DFT results

Sc3Hf9Al22Ga2 (space group P1), far pair; HSE06; DOS near E_F (about ±0.4 eV) 0.275 states/eV per atom
WIrO6 (space group Fm-3m); PBEsol; DOS near E_F (about ±0.4 eV) 0.512 states/eV per atom
trigonal IrPd2Te6 (space group P-31m, trigonal), (10-10) surface plane, film thickness 6.2 Å; PBEsol; surface energy γ 0.7 J/m^2
tetragonal Mn2CrCGe (space group I4/mcm, tetragonal), (100) surface plane, film thickness 5.2 Å; HSE06 (remark: doubtful: it includes the strain energy of another functional's geometry); surface energy γ 1.3 J/m^2
orthorhombic YCu3Al2 (space group Cmcm, orthorhombic), Lu on the Y site (Lu_{Y}), 1 in every 4 substituted; r2SCAN+SOC (remark: doubtful: it includes the strain energy of another functional's geometry); ΔE_sub 0.3 eV
Ba2Au3Sn4Ge (space group P-4m2), neutral Ba vacancy, 30-atom cell, from the pure elements; r2SCAN+D3(BJ)+SOC (remark: doubtful: it includes the strain energy of another functional's geometry); formation energy E_f 4.0 eV
tetragonal Fe2CoPt7Ni4 (space group P4mm, tetragonal), Cu on the Ni site (Cu_{Ni}) (site 3 of 4), with 25% copper; PBEsol; a-axis length 2.681 Å; lattice parameter c 25.48 Å; mean dopant-site bond length (CN = 12) 2.658 Å; atomic volume change ΔΩ/Ω_0 0.531 %
ZnO2 (space group Pa-3), (001) surface, 9.8 Å film; MACE-MPA-0 (machine-learned potential); surface energy γ 0.5 J/m^2
trigonal InGaAlSb3 (space group P3m1, trigonal), neutral F interstitial (F_{i}), relative to the pure elements, supercell of 36 atoms; HSE06 (remark: doubtful: it includes the strain energy of another functional's geometry); formation energy E_f -2.9 eV
MoPt3 (space group I4/mmm), (100) surface, 5.8 Å film; PBEsol; work function φ 5.2 eV
tetragonal Y3Pt2Ni (space group P4/mmm, tetragonal); MACE-MPA-0 (machine-learned potential); formation enthalpy -0.9 eV per atom
trigonal Li2TiN2 (space group P-3m1, trigonal); AK13; calculated widest gap in the density of states around E_F 1.273 eV; calculated energy gap between occupied and unoccupied states 1.273 eV
trigonal ScAl5N6 (space group P31m, trigonal), (10-10) surface plane, film thickness 14.3 Å; HSE06; calculated bandgap 4.3 eV
trigonal CsRbZn2P2 (space group P-3m1, trigonal); r2SCAN; m_h* (harmonic average over directions) 0.219 mₑ
CdHg2ZnTe4 (space group P1); M06-SX; calculated widest gap in the density of states around E_F 0.982 eV; calculated energy gap between occupied and unoccupied states 0.982 eV
MnB4, slab cut parallel to the (010) plane, around 11 angstroms thick, outermost boron swapped out for gallium; PBEsol (remark: doubtful); total magnetic moment per atom 0.0 μB/atom